DFT results

compound & space group & case & theory & lattice thermal conductivity κ_L in the a direction [W/(m·K)] & lattice thermal conductivity κ_l in the b direction [W/(m·K)] & κ_ph ∥ c [W/(m·K)] \\
\hline
LaMnO4 & P21/c, No. 14 & at 300 kelvin & r2SCAN+U & 2.5 & 1.9 & 2.2 \\